Within r²SCAN+D4, Cu2ZnIn2Se2S3 (Cm) (remark: doubtful: it includes the strain energy of another functional's geometry) is found to have an energy of mixing from Cu2ZnIn2Se5 and Cu2ZnIn2S5 in the Cm structure of 6.814 meV/atom. Cu<sub>2</sub>ZnIn<sub>2</sub>Se<sub>4</sub>S (No. 8) was studied in r²SCAN, where its energy of mixing from Cu2ZnIn2Se5 and Cu2ZnIn2S5 in the Cm structure equals 2.631 meV/atom.